{"compound": "wurtzite BP", "space_group": "P63mc", "system": "(10-10) surface, 8.3 Å film", "method": "DFT (LDA)", "E_vac − E_CBM [eV]": 4.69}
{"compound": "NiVF", "space_group": "R3m", "method": "DFT (LDA)", "calculated E_g [eV]": 0.00}
{"compound": "TiS", "system": "(11-20)-oriented slab, ~8 Å thick, outermost S replaced by Se", "method": "DFT-PBE", "DOS near E_F (about ±0.2 eV) [states/eV per atom]": 0.686, "spin polarisation near the Fermi level [%]": 28.31, "maximum site-projected spin moment [Bohr magnetons]": 0.906}
{"compound": "BN", "space_group": "Fmm2", "method": "DFT (LDA)", "m_e* [m_e]": 0.47}
{"compound": "Hg2PI", "space_group": "R3m", "method": "DFT (LDA)", "remark": "doubtful", "DOS near E_F (about ±0.2 eV) [states/eV per atom]": 0.073}
{"compound": "AgScP2S6", "space_group": "P-31c", "method": "r2SCAN+D3(BJ)", "m_e* [m_e]": 2.33}
{"compound": "Al4GaInSc2O12", "space_group": "P1", "method": "revPBE", "remark": "doubtful", "harmonic mean of the directional hole effective masses [m_e]": 5.256}
{"compound": "BiLiCl2Br2", "space_group": "Cmmm", "system": "free-standing 2D crystal, 3 layers thick", "method": "PBEsol+D3(BJ)", "energy of cleavage [J/m2]": 0.39}